r²SCAN+rVV10 predicts that NSe2 (P1, triclinic) has a C45 of 0.1 GPa, a C46 of -1.7 GPa and a C56 of 0.1 GPa.
r²SCAN+rVV10 predicts that Ag3BiSe3 (R-3, rhombohedral) has an electron eff. mass (ab plane) of 0.27 mₑ and an effective electron mass in the c direction of 0.31 mₑ.
r²SCAN+rVV10 gives Na2H4TeO6 (C2/c, monoclinic) a hydrostatic pressure coefficient of the energy gap of 59.9 meV/GPa, a theoretical derivative of the band gap with respect to ln V of -2.66 eV, a theoretical hydrostatic deformation potential of the lowest direct gap (dE/d ln V) of -2.63 eV and a bulk modulus of elasticity of 44.3 GPa.
r²SCAN+rVV10 gives Ag2SnSbS4 (Pmn21) an unscreened free-electron (Drude) plasma energy of 3.32 eV, a smallest principal value of unscreened ħω_p of 3.03 eV, a lowest-energy plasmon of 17.45 eV, a solar-weighted absorptance of an optically thick sample of 55 %, a VLT (10 nm film) of 32 % and a spectral width of the hyperbolic regime of 0.00 eV.